a-InZnO (In:Zn = 2:1), Zn atom (bonded to 4 O; 3.63 Å from the defect) at interstitial H (charge -1; as H on metal; nearest metals In at 1.8 Å, In at 1.9 Å, Zn at 2.9 Å, In at 3.0 Å and In at 3.2 Å) | r²SCAN (remark: such values missed their lab check; a learned potential made the glass; usually not the lowest form at this charge) | zinc-67 quadrupolar coupling C_Q 19.6 MHz | asymmetry ηQ of the quadrupole coupling tensor 0.46
a-GaZnO (Ga:Zn = 1:5), Zn atom (bonded to 5 O at 1.91 to 2.48 Å), defect-free, quenched sample 3 | r²SCAN with semicore states (remark: such values missed their lab check; a learned potential made the glass; the sign means little, as η is near 1) | zinc-67 quadrupolar coupling C_Q 24.3 MHz
a-InZnO (In:Zn = 1:3), Zn atom (bonded to 4 O; 3.83 Å from the defect) at an O vacancy (charge +2; the missing O was bonded to 2 In and 1 Zn; nearest metals In at 2.4 Å, In at 2.4 Å, Zn at 2.7 Å, Zn at 3.0 Å and Zn at 3.4 Å) | r²SCAN (remark: such values missed their lab check; a learned potential made the glass) | zinc-67 quadrupolar coupling C_Q -31.9 MHz | asymmetry ηQ of the quadrupole coupling tensor 0.47
amorphous Ga-Zn oxide (Ga:Zn = 1:1), Zn atom (bonded to 4 O at 1.92 to 2.22 Å) (the higher in coupling of 2 such), defect-free, quenched sample 5 | LAK on r²SCAN geometries (remark: such values missed their lab check; a learned potential made the glass) | zinc-67 quadrupolar coupling C_Q 30.1 MHz
a-InZnO (In:Zn = 1:5), Zn atom (neighbours O at 1.98, 1.99 and 2.01 Å; H at 1.66 Å; nearest metal Zn at 2.69 Å; 1.66 Å from the defect) at an O vacancy holding two H (charge +2; as one H on metal and a hydroxyl; the missing O was bonded to 4 Zn; nearest metals Zn at 1.9 Å, Zn at 2.0 Å, Zn at 2.2 Å, Zn at 2.4 Å and Zn at 2.7 Å) | r²SCAN (remark: such values missed their lab check; a learned potential made the glass) | zinc-67 quadrupolar coupling C_Q 11.1 MHz | asymmetry ηQ of the quadrupole coupling tensor 0.53
amorphous Ga-Zn oxide (Ga:Zn = 1:2), Zn atom (neighbours O at 1.89, 1.90 and 1.95 Å; nearest metal Zn at 2.83 Å; 2.84 Å from the defect) at an O vacancy (charge +2; the missing O was bonded to 4 Zn; nearest metals Zn at 2.2 Å, Zn at 2.6 Å, Zn at 2.8 Å, Ga at 3.1 Å and Zn at 3.3 Å) | HSE06 on r²SCAN geometries (remark: such values missed their lab check; a learned potential made the glass; includes a lasting rearrangement of the glass) | zinc-67 quadrupolar coupling C_Q 45.4 MHz | asymmetry ηQ of the quadrupole coupling tensor 0.23
a-InZnO (In:Zn = 1:2), Zn atom (bonded to 4 O; 2.30 Å from the defect) at an O vacancy holding two H (charge +2; as one H on metal and a hydroxyl; the missing O was bonded to 2 In and 2 Zn; nearest metals In at 2.1 Å, Zn at 2.1 Å, Zn at 2.4 Å, In at 2.8 Å and Zn at 3.0 Å) | r²SCAN (remark: such values missed their lab check; a learned potential made the glass) | zinc-67 quadrupolar coupling C_Q -26.4 MHz | asymmetry ηQ of the quadrupole coupling tensor 0.39
In-Ga-Zn oxide (amorphous, 1:3:6 metal atomic ratio), Zn atom (bonded to 4 O at 1.92 to 2.11 Å) (the higher in coupling of 2 such), defect-free, quenched sample 7 | LAK on r²SCAN geometries (remark: such values missed their lab check; a learned potential made the glass) | zinc-67 quadrupolar coupling C_Q 29.2 MHz
a-GaZnO (Ga:Zn = 2:1), Zn atom (bonded to 4 O; 2.88 Å from the defect) at interstitial H (charge -1; as a hydroxyl; nearest metals Zn at 2.3 Å, Ga at 2.4 Å, Zn at 2.9 Å, Ga at 2.9 Å and Ga at 3.1 Å) | r²SCAN (remark: such values missed their lab check; a learned potential made the glass; metals trap two of the electrons; includes a lasting rearrangement of the glass) | zinc-67 quadrupolar coupling C_Q -25.9 MHz | asymmetry ηQ of the quadrupole coupling tensor 0.62
In-Ga-Zn oxide (amorphous, 2:1:3 metal atomic ratio), Zn atom (bonded to 4 O; 3.75 Å from the defect) at an O vacancy holding two H (charge +2; as one H on metal and a hydroxyl; the missing O was bonded to 2 In and 2 Zn; nearest metals In at 2.1 Å, In at 2.2 Å, Zn at 2.6 Å, Zn at 3.1 Å and Zn at 3.2 Å) | r²SCAN (remark: such values missed their lab check; a learned potential made the glass) | zinc-67 quadrupolar coupling C_Q -27.1 MHz | asymmetry ηQ of the quadrupole coupling tensor 0.12
amorphous In-Ga-Zn oxide (In:Ga:Zn = 2:1:2), Zn atom (bonded to 4 O; 3.81 Å from the defect) at interstitial H (charge -1; as a hydroxyl; nearest metals Zn at 2.6 Å, In at 2.6 Å, In at 2.9 Å, In at 2.9 Å and In at 3.0 Å) | HSE06 on r²SCAN geometries (remark: such values missed their lab check; a learned potential made the glass; it may ionize in a larger cell; metals trap two of the electrons, and in HSE06 such forms are almost never as stable as charge +1) | zinc-67 quadrupolar coupling C_Q -24.4 MHz
low-density amorphous structure of InGaZnO4 at 5.24 grams per cubic centimetre, Zn atom (bonded to 5 O; 3.82 Å from the defect) at an O vacancy with one H 3.9 Å away (charge -1; as H on metal; the missing O was bonded to 2 In and 1 Ga; the metals nearest to the vacant site are In at 1.6 Å, In at 2.0 Å, In at 2.9 Å, In at 3.5 Å and Ga at 3.5 Å) | r²SCAN (remark: such values missed their lab check; a learned potential made the glass; metals trap two of the electrons, and in HSE06 such forms are almost never as stable as charge +1) | zinc-67 quadrupolar coupling C_Q 8.6 MHz | asymmetry ηQ of the quadrupole coupling tensor 0.22